Computed values

Within HSE06 hybrid DFT, the monoclinic Ca2Ru3O8 (110) surface (space group C2/m) (slab thickness = 5.0 Å) (remark: doubtful) is found to have a computed band gap of 1.5 eV.
A neutral Au antisite on the Zn site in tetragonal Sr2Au3ZnGa4 (space group P-4m2) (40-atom host supercell) was studied in r2SCAN meta-GGA, where its density of states within about 0.4 eV of the Fermi level equals 0.426 states/eV per atom.
Within HSE03, the monoclinic OsSbTe (010) surface (space group P21/c) (slab thickness = 9.8 Å) (remark: doubtful: it includes the strain energy of another functional's geometry) is found to have a surface energy of 1.2 J/m².
Y2MnS4 (space group Cmc21) was studied in DFT-LDA (remark: not the ground state), where its largest spin moment on one atom equals 4.312 μB.
Within sX-LDA, Cd2Zn2SeTe3 (space group P-4m2) is found to have a computed widest gap near the Fermi level of 1.354 eV and a computed gap between filled and empty levels of 1.354 eV.
A neutral Au antisite on the Ti site (13-fold site) in tetragonal Ti4MnAu3 (space group P4/mmm) (32-atom host supercell) was studied in r2SCAN meta-GGA (remark: doubtful: the cells may be in different spin or electronic states, so their differences needn't come from the stated change), where its density of states within about 0.4 eV of the Fermi level equals 0.814 states/eV per atom, its spin polarisation near the Fermi level equals 0.67 %, its net spin moment of the cell equals 10.28 μB and its largest spin moment on one atom equals 2.126 μB.
The (0001) surface of Pd3Ni (space group P63/mmc) (8.8 Å film) was studied in SCAN+rVV10, where its largest spin moment on one atom equals 1.358 μB.
Within BEEF-vdW, the (100) surface of KMnCl3 (space group P4/mbm) (3.4 Å film) (remark: not the ground state) is found to have a largest spin moment on one atom of 4.453 μB.
Within MACE-MPA-0 (machine-learned potential), a neutral missing Ta atom (next to 12 Fe, 1 Mg and 3 Ta) in trigonal MgTa3Fe8 (space group P3m1) (pure-element reservoirs, 36-atom supercell) is found to have a formation energy of 3.2 eV.
Within CAM-B3LYP, a S atom occupying a Br lattice site (3-fold site) in triclinic NaIBr3 (space group P-1) (1 of 18 replaced) (remark: doubtful) is found to have a computed widest gap near the Fermi level of 4.277 eV.
Within MS-PBEl, a neutral Mo antisite on the Te site (site 1 of 2) in trigonal ZrMo3S6Te2 (space group P3m1) (pure-element reservoirs, 36-atom supercell) (remark: doubtful: it includes the strain energy of another functional's geometry) is found to have a formation energy of 4.0 eV.
Within PET-OMat-S (machine-learned potential), tetragonal EuFe2Si2 (space group I4/mmm) is found to have a shear modulus (Hill average) of 63.05 GPa, a Young's modulus (Hill average) of 154.8 GPa, a Poisson's ratio (Hill average) of 0.228, a longitudinal speed of sound in a polycrystal of 5.165 km/s, a transverse speed of sound in a polycrystal of 3.066 km/s and an elastic Debye temperature of 402.5 K.
the orthorhombic Mg2ZnO3 (100) surface (space group Cmc21) (slab thickness = 4.9 Å) was studied in r2SCAN meta-GGA, where its surface energy equals 1.6 J/m².
A Pd atom occupying a Ni lattice site (site 2 of 3) in tetragonal Mn2Pt3Ni5 (space group P4/mmm) (dopant: Pd, 10%) was studied in r2SCAN meta-GGA, where its density of states within about 0.4 eV of the Fermi level equals 0.799 states/eV per atom, its spin polarisation near the Fermi level equals -45.44 %, its net spin moment of the cell equals 24.77 μB and its largest spin moment on one atom equals 3.858 μB.
Within PBEsol+SOC, a neutral missing S atom (site 1 of 8) in trigonal Ti2SnPtS8 (space group P3m1) (36-atom host supercell) (remark: doubtful: the moment doesn't fit the electron count, so bands are partly filled on this k-mesh) is found to have a computed gap between filled and empty levels of 0.000 eV.
the tetragonal Ru5Pt4 (110) surface (space group I4/mmm) (slab thickness = 11.5 Å) was studied in r2SCAN meta-GGA, where its mean distance to the nearest neighbour equals 2.608 Å, its distance between the film's outermost nuclei equals 9.449 Å and its shortest distance between two atoms equals 2.548 Å.
the rhombohedral MgHfN2 (10-10) surface (space group R-3m) (slab thickness = 3.7 Å) was studied in HSE06 hybrid DFT, where its electron affinity equals 2.8 eV.
Within HSE06 hybrid DFT, the rhombohedral CoPtNiSi3 (11-20) surface (space group R3m) (slab thickness = 7.4 Å) (remark: doubtful: the cells may differ in a second way, such as a distortion that only some of them made, so their differences needn't come from the stated change) is found to have a work function of 4.9 eV.
A (110)-oriented film of NiFe (~9 Å thick ({100} of the parent cubic lattice), outermost Fe replaced by Co) was studied in vdW-DF-cx, where its magnetic moment equals 1.5 μB per atom.
the cubic NiCuAl2 (110) surface (space group Fm-3m) (slab thickness = 6.2 Å) was studied in HSE06 hybrid DFT (remark: doubtful), where its density of states within about 0.2 eV of the Fermi level equals 0.322 states/eV per atom.
Within DFT (PBEsol), a neutral Al antisite on the Ga site (site 4 of 4) in monoclinic Ga4Al4N7P (space group Pm) (32-atom host supercell) is found to have a computed gap between filled and empty levels of 0.000 eV.
the rhombohedral Ta6Zn7 (10-11) surface (space group R-3m) (slab thickness = 8.5 Å) was studied in DFT (PBEsol), where its work function equals 4.2 eV.
Within r2SCAN meta-GGA, the monoclinic Hf3ZrC2N2 (010) surface (space group C2/m) (slab thickness = 6.5 Å) is found to have a mean distance to the nearest neighbour of 2.134 Å, a distance between the film's outermost nuclei of 4.858 Å and a shortest distance between two atoms of 2.096 Å.
the trigonal CaGeSeO6 (11-20) surface (space group P312) (slab thickness = 9.8 Å) was studied in rVV10 (remark: doubtful: it includes the strain energy of another functional's geometry), where its surface energy equals 1.1 J/m².